wurtzite AlN with Ca on 8.33% of the cation sites and Ti on 8.33% of the cation sites, (0001) film at 0% biaxial strain, one quasi-random Al40Ca4Ti4N48 cell, single domain by DFT (r2SCAN) (remark: not checked against measurements) => elastic constant C<sub>11</sub> 337 GPa, elastic constant C<sub>12</sub> 137 GPa, elastic constant C<sub>13</sub> 115 GPa, elastic constant C<sub>33</sub> 298 GPa, elastic constant C<sub>44</sub> 103 GPa
La-doped wurtzite GaN with La on 25% of cation sites, no applied stress, one SQS realization with cell contents Ga<sub>36</sub>La<sub>12</sub>N<sub>48</sub>, uniformly poled (one domain) by r²SCAN+rVV10 (remark: not checked against measurements) => elastic constant C<sub>11</sub> 221 GPa, elastic constant C<sub>12</sub> 113 GPa, elastic constant C<sub>13</sub> 101 GPa, elastic constant C<sub>33</sub> 246 GPa, elastic constant C<sub>44</sub> 53 GPa
polar Pca2₁ Hf<sub>0.5</sub>Zr<sub>0.5</sub>O<sub>2</sub> with cation-site fractions of 12.5% Sc and 12.5% Nb, zero external stress, one Hf<sub>12</sub>Zr<sub>12</sub>Sc<sub>4</sub>Nb<sub>4</sub>O<sub>64</sub> SQS supercell, one domain, index 1 for the long axis and 3 for the polar axis, pointing along P relative to fluorite by DFT (r2SCAN) (remark: not checked against measurements) => elastic constant C<sub>11</sub> 323 GPa, elastic constant C<sub>22</sub> 382 GPa, elastic constant C<sub>33</sub> 379 GPa, elastic constant C<sub>23</sub> 120 GPa, elastic constant C<sub>13</sub> 86 GPa, elastic constant C<sub>12</sub> 118 GPa
wurtzite AlN with Mg on 18.8% of the cation sites and compensating vacancies on 6.25% of the N sites, stress-free, one quasi-random Al39Mg9N45 cell, single domain by DFT (LDA) (remark: not checked against measurements) => elastic constant C<sub>11</sub> 302 GPa, elastic constant C<sub>12</sub> 125 GPa, elastic constant C<sub>13</sub> 104 GPa, elastic constant C<sub>33</sub> 232 GPa, elastic constant C<sub>44</sub> 90 GPa
wurtzite GaN with Mg on 16.7% of the cation sites and Ge on 16.7% of the cation sites, stress-free, one quasi-random Ga32Mg8Ge8N48 cell, single domain by hybrid DFT (HSE06) (remark: not checked against measurements) => elastic constant C<sub>11</sub> 333 GPa, elastic constant C<sub>12</sub> 123 GPa, elastic constant C<sub>13</sub> 93 GPa, elastic constant C<sub>33</sub> 349 GPa, elastic constant C<sub>44</sub> 93 GPa
gadolinium- and silicon-doped Pca2_1 HfO<sub>2</sub> with the two dopants on 12.5% and 6.25% of the cation sites respectively and 3.12% of the O sites vacant for charge compensation, zero external stress, one Hf<sub>26</sub>Gd<sub>4</sub>Si<sub>2</sub>O<sub>62</sub> SQS supercell, one domain, index 1 for the long axis and 3 for the polar axis, pointing along P relative to fluorite by DFT (r2SCAN) (remark: not checked against measurements; the polar phase is strongly distorted) => elastic constant C<sub>11</sub> 216 GPa, elastic constant C<sub>22</sub> 340 GPa, elastic constant C<sub>33</sub> 319 GPa, elastic constant C<sub>23</sub> 103 GPa, elastic constant C<sub>13</sub> 74 GPa, elastic constant C<sub>12</sub> 88 GPa
wurtzite ZnO with Li on 25% of the cation sites and Ga on 25% of the cation sites, stress-free, one quasi-random Zn24Li12Ga12O48 cell, single domain by DFT (r2SCAN) (remark: not checked against measurements) => elastic constant C<sub>11</sub> 167 GPa, elastic constant C<sub>12</sub> 85 GPa, elastic constant C<sub>13</sub> 76 GPa, elastic constant C<sub>33</sub> 175 GPa, elastic constant C<sub>44</sub> 40 GPa
polar o-HfO<sub>2</sub> with 6.25% of the cations replaced by Gd and 1.56% of the O sites left vacant as compensation, (111) layer strained biaxially by -2%, random alloy modelled by a single Hf<sub>30</sub>Gd<sub>2</sub>O<sub>63</sub> SQS, no domain walls, long axis as 1 and polarization direction as 3, fluorite taken as the nonpolar reference by DFT (LDA) (remark: not checked against measurements) => elastic constant C<sub>11</sub> 439 GPa, elastic constant C<sub>22</sub> 409 GPa, elastic constant C<sub>33</sub> 391 GPa, elastic constant C<sub>23</sub> 145 GPa, elastic constant C<sub>13</sub> 157 GPa, elastic constant C<sub>12</sub> 193 GPa
Pca2₁ ZrO<sub>2</sub> with 3.12% Nb on cation sites and 1.56% N on anion sites, zero external stress, one Zr<sub>31</sub>NbO<sub>63</sub>N SQS supercell, one domain, index 1 for the long axis and 3 for the polar axis, pointing along P relative to fluorite by hybrid DFT (HSE06) (remark: not checked against measurements) => elastic constant C<sub>11</sub> 343 GPa, elastic constant C<sub>22</sub> 402 GPa, elastic constant C<sub>33</sub> 399 GPa, elastic constant C<sub>23</sub> 130 GPa, elastic constant C<sub>13</sub> 97 GPa, elastic constant C<sub>12</sub> 128 GPa
wurtzite GaN co-doped with Mg (25% of cation sites) and W (8.33% of cation sites), no applied stress, one SQS realization with cell contents Ga<sub>32</sub>Mg<sub>12</sub>W<sub>4</sub>N<sub>48</sub>, uniformly poled (one domain) by hybrid DFT (HSE06) (remark: not checked against measurements) => elastic constant C<sub>11</sub> 272 GPa, elastic constant C<sub>12</sub> 108 GPa, elastic constant C<sub>13</sub> 89 GPa, elastic constant C<sub>33</sub> 272 GPa, elastic constant C<sub>44</sub> 77 GPa
wurtzite GaN co-doped with Sr (12.5% of cation sites) and Ti (12.5% of cation sites), no applied stress, one SQS realization with cell contents Ga<sub>36</sub>Sr<sub>6</sub>Ti<sub>6</sub>N<sub>48</sub>, uniformly poled (one domain) by DFT (r2SCAN) (remark: not checked against measurements) => elastic constant C<sub>11</sub> 258 GPa, elastic constant C<sub>12</sub> 123 GPa, elastic constant C<sub>13</sub> 99 GPa, elastic constant C<sub>33</sub> 273 GPa, elastic constant C<sub>44</sub> 69 GPa
polar orthorhombic (Pca21) ZrO2 with Ba on 6.25% of the cation sites and compensating vacancies on 3.12% of the O sites, (001) film at 0% biaxial strain, one quasi-random Zr30Ba2O62 cell, single domain, axis 1 the long one and 3 along the polarization as counted from fluorite by r²SCAN+rVV10 (remark: not checked against measurements) => elastic constant C<sub>11</sub> 335 GPa, elastic constant C<sub>22</sub> 310 GPa, elastic constant C<sub>33</sub> 323 GPa, elastic constant C<sub>23</sub> 102 GPa, elastic constant C<sub>13</sub> 98 GPa, elastic constant C<sub>12</sub> 122 GPa
phosphorus-substituted AlN in the wurtzite structure at an anion-site concentration of 8.33%, fully relaxed Al<sub>48</sub>P<sub>4</sub>N<sub>44</sub> supercell, single-domain by hybrid DFT (HSE06) (remark: not checked against measurements) => elastic constant C<sub>11</sub> 365 GPa, elastic constant C<sub>12</sub> 133 GPa, elastic constant C<sub>13</sub> 99 GPa, elastic constant C<sub>33</sub> 358 GPa, elastic constant C<sub>44</sub> 109 GPa
polar Pca2₁ HfO<sub>2</sub> with cation-site fractions of 12.5% Y and 12.5% Nb, zero external stress, one Hf<sub>24</sub>Y<sub>4</sub>Nb<sub>4</sub>O<sub>64</sub> SQS supercell, one domain, index 1 for the long axis and 3 for the polar axis, pointing along P relative to fluorite by hybrid DFT (HSE06) (remark: not checked against measurements) => elastic constant C<sub>11</sub> 294 GPa, elastic constant C<sub>22</sub> 385 GPa, elastic constant C<sub>33</sub> 380 GPa, elastic constant C<sub>23</sub> 120 GPa, elastic constant C<sub>13</sub> 78 GPa, elastic constant C<sub>12</sub> 107 GPa
wurtzite AlN co-doped with Ca (25% of cation sites) and Ta (12.5% of cation sites), no applied stress, one SQS realization with cell contents Al<sub>30</sub>Ca<sub>12</sub>Ta<sub>6</sub>N<sub>48</sub>, uniformly poled (one domain) by DFT (LDA) (remark: not checked against measurements) => elastic constant C<sub>11</sub> 237 GPa, elastic constant C<sub>12</sub> 121 GPa, elastic constant C<sub>13</sub> 97 GPa, elastic constant C<sub>33</sub> 147 GPa, elastic constant C<sub>44</sub> 69 GPa
polar Pca2₁ HfO<sub>2</sub> with cation-site fractions of 6.25% Lu and 6.25% Ta, zero external stress, one Hf<sub>28</sub>Lu<sub>2</sub>Ta<sub>2</sub>O<sub>64</sub> SQS supercell, one domain, index 1 for the long axis and 3 for the polar axis, pointing along P relative to fluorite by DFT (r2SCAN) (remark: not checked against measurements) => elastic constant C<sub>11</sub> 376 GPa, elastic constant C<sub>22</sub> 410 GPa, elastic constant C<sub>33</sub> 402 GPa, elastic constant C<sub>23</sub> 132 GPa, elastic constant C<sub>13</sub> 109 GPa, elastic constant C<sub>12</sub> 143 GPa